DFT results

Compound; Space group; System; Method; Remark; Surface energy γ [J m-2]
HfPtSi; F4̄3m, No. 216; (110) facet, 4.3 Å film; PW91; doubtful: it includes the strain energy of another functional's geometry; 2.03
Cs₂GeCS; P6̄m2, No. 187; (112̄0) facet, 3.6 Å film; PBE+D3(BJ); doubtful: it includes the strain energy of another functional's geometry; 0.06
PdTe₂; Pa3̄, No. 205; (111) facet, 7.6 Å film; r²SCAN; -; 0.47
FeCo₂Ni; P4/mmm, No. 123; (110) facet, 5.2 Å film; SevenNet-l3i5 (machine-learned potential); -; 2.45